First-principles data

scalar-relativistic PBE0 predicts that a single gas-phase pair of neutral C and As atoms (pair energy minus the sum of the isolated-atom energies, lowest state found) (remark: not checked against measurements) has an interaction energy (1.5 Å apart) of -3.602 eV.
scalar-relativistic Hartree-Fock gives a single gas-phase pair of neutral P and La atoms (pair energy minus the sum of the isolated-atom energies, lowest state found) (remark: not checked against measurements) an interaction energy (2 Å apart) of 1.274 eV and an interaction energy (2.2 Å apart) of -0.467 eV.